At the LAK level, a neutral Mg vacancy in Mg (Fm-3m) (36-atom cell) shows a DOS within ~0.4 eV of EF of 0.422 states/eV per atom.